Calculated properties

At the r2SCAN level, orthorhombic Sr6Ge5N2 (Pmmn, no. 59) (remark: without LO-TO splitting) shows a highest-frequency Γ mode without LO–TO splitting of 649 cm⁻¹.

At the HSE06 + spin-orbit coupling level, mobile electrons in rhombohedral Ge3As2Se6 (R-3m, no. 166) shows an absolute Seebeck coefficient S(T = 300 K) at doping level N = 1e+18 cm⁻³ of -510 μV/K, an absolute Seebeck coefficient S(T = 300 K) at doping level N = 1e+19 cm⁻³ of -312 μV/K, an absolute Seebeck coefficient S(T = 300 K) at doping level N = 1e+20 cm⁻³ of -117 μV/K and an absolute Seebeck coefficient S(T = 300 K) at doping level N = 1e+21 cm⁻³ of -45 μV/K.

According to r2SCAN+U, tetragonal cesium manganese fluoride CsMnF4 (P4/n, no. 85) has a formation enthalpy of -2.98 eV per atom.

According to r2SCAN, tetragonal Y2VO8P (I-4m2, no. 119) (at 600 K) has a lattice thermal conductivity κL of an individual 100 nm crystallite along the a axis of 3.2 W/m·K, a κL along b in a single 100 nm grain of 3.2 W/m·K and a single-grain lattice thermal conductivity κl (c axis, 100 nm grain) of 4.6 W/m·K.

According to r2SCAN, tetragonal GaAg2BS4 (I-4, no. 82) has a max. e31,f (clamped film) of 0.51 C/m² and an energy-harvesting figure of merit FOM_max of 3.1 GPa.

At the r2SCAN+rVV10 and r2SCAN level, RbGeI3 (P212121) shows an elastic modulus c44 of 9.6 GPa, an elastic modulus c55 of 11.5 GPa and an elastic modulus c66 of 14.9 GPa.

At the HSE06 + spin-orbit coupling level, Hg2ZnTe3 (Cc) shows an intrinsic conductivity normalised by the scattering time τ along the axis of highest σ at 300 K of 0.00072 ×10¹⁸ per Ω m s, an intrinsic conductivity normalised by the scattering time τ along the axis of highest σ at 600 K of 0.071 ×10¹⁸ per Ω m s, an intrinsic conductivity normalised by the scattering time τ along the axis of highest σ at 900 K of 0.39 ×10¹⁸ per Ω m s, a σ2/τ (undoped, 300 K) of 0.00070 ×10¹⁸ per Ω m s, a σ2/τ (undoped, 600 K) of 0.070 ×10¹⁸ per Ω m s and a σ2/τ (undoped, 900 K) of 0.38 ×10¹⁸ per Ω m s.

According to HSE06 + spin-orbit coupling, mobile electrons in orthorhombic strontium calcium oxide Sr2CaO3 (Fddd, no. 70) has an absolute Seebeck coefficient S(T = 600 K) at doping level N = 1e+18 cm⁻³ of -608 μV/K, an absolute Seebeck coefficient S(T = 600 K) at doping level N = 1e+19 cm⁻³ of -411 μV/K, an absolute Seebeck coefficient S(T = 600 K) at doping level N = 1e+20 cm⁻³ of -219 μV/K and an absolute Seebeck coefficient S(T = 600 K) at doping level N = 1e+21 cm⁻³ of -67 μV/K.